HSE06 gives a Ni substitutional on Hf (Ni_{Hf}) in baddeleyite-type HfO2 (charge -2, spin 1, about C1 symmetry, nucleus: O with 2 Hf at 1.99 to 2.01 Å and 1 Ni at 2.05 Å, 2.05 Å from the atom with the most spin) a smallest-magnitude principal value of the ¹⁷O hyperfine tensor of -14.1 MHz, an intermediate-magnitude principal value of the ¹⁷O hyperfine tensor of -14.4 MHz, a largest-magnitude principal value of the ¹⁷O hyperfine tensor of -30.8 MHz and a core contribution to the ¹⁷O Fermi contact term of 3.69 MHz. HSE06 predicts that a C substitutional on Al (C_{Al}) in alpha-Al2O3 (charge +3, spin 1, about C1 symmetry, nucleus: O with 4 Al at 1.87 to 2.06 Å, 2.44 Å from the atom with the most spin) has a smallest-magnitude principal value of the ¹⁷O hyperfine tensor of 2.46 MHz, an intermediate-magnitude principal value of the ¹⁷O hyperfine tensor of 2.51 MHz, a largest-magnitude principal value of the ¹⁷O hyperfine tensor of -39.8 MHz and a core contribution to the ¹⁷O Fermi contact term of 11.7 MHz. HSE06 gives interstitial Pt in alpha-quartz SiO2 [P3221] (charge +1, spin 1/2, about C2 symmetry, nucleus: O with 2 Si at 1.61 to 1.63 Å, 2.67 Å from the atom with the most spin, mean of 2 alike) a smallest-magnitude principal value of the ¹⁷O hyperfine tensor of -18.6 MHz, an intermediate-magnitude principal value of the ¹⁷O hyperfine tensor of -18.6 MHz, a largest-magnitude principal value of the ¹⁷O hyperfine tensor of -27.8 MHz and a core contribution to the ¹⁷O Fermi contact term of 1.91 MHz.